Simulation summary

When silicon tetrafluoride (space group I4̄3m) (under 6 GPa pressure) is calculated with PBEsol+D3(BJ) (remark: without LO-TO splitting), the highest phonon wavenumber at q = 0 (without LO–TO splitting) is 966 cm^-1.